Q: What does r2SCAN+rVV10 and r2SCAN give for CuGaGeTe4 (I-4)?
A: The Fröhlich coupling constant α for electrons is 0.176, the binding energy of the electron polaron is 3.6 meV, the m*_pol (electron) is 0.42 mₑ, the hole Fröhlich parameter α_h is 0.162, the stabilisation energy of the hole polaron is 3.3 meV and the hole effective mass including the polaron correction is 0.32 mₑ.